Simulation summary

When Al₄CO₄ in Cmc2₁ (+4.5% shear strain between [010] and [100]) is calculated with evGW0@r2SCAN, the theoretical band gap is 6.31 eV.
When C₄H₁₂I₄N₂ in P-1 (at 3 GPa) is calculated with evGW@r2SCAN, the theoretical band gap is 4.02 eV.
When Ca₂HgO₂I₂ in C2/m is calculated with DD-RSH-CAM, the theoretical band gap is 3.93 eV.
We ran HSE06+D3(BJ) on TiS₂ in P6₃/mmc (remark: doubtful) and found that its theoretical band gap is 0.50 eV. Measurements on TiS2 (C6 (CdI2 type), P-3m1) find an optical gap of 0.7 eV (298 K, near-stoichiometric, slightly Ti-rich).